First-principles data

* HfTiNbN₃ [P3m1]: DFT-PBE (remark: doubtful: it includes the strain energy of another functional's geometry) formation energy -1.45 eV per atom